According to LAK with a full core hole on r²SCAN geometries, an O atom (neighbours Zn at 1.89 Å (which has 3 O), Zn at 1.99 Å (4 O), Zn at 2.10 Å (6 O), In at 2.19 Å (6 O); 2.65 Å from the defect) at an O vacancy (charge 0; the missing O was bonded to 1 In and 3 Zn; nearest metals In at 1.9 Å, Zn at 2.0 Å, Zn at 2.3 Å, Zn at 2.4 Å and In at 2.9 Å) in a-In-Zn-O (cation ratio In:Zn = 1:1) (remark: such values missed their lab check; a learned potential made the glass; it may ionize in a larger cell) has an E_onset(with defect) − E_onset(without defect) for the same atom's O K-edge absorption of -0.30 eV and a shift in the center of gravity of the O K-edge absorption relative to the same atom without the defect of 0.04 eV.